| Crystal | Method | Remark | Thermodynamic energy threshold E_thr at 0 K [eV] |
|---|---|---|---|
| gas-phase dissociative ionization e⁻ + SnMe2(OMe) → SnMe2 + OCH3⁺ (rearranged) + 2 e⁻ | r²SCAN-D4//ωB97X-D3(BJ) | not checked against measurements | 9.69 |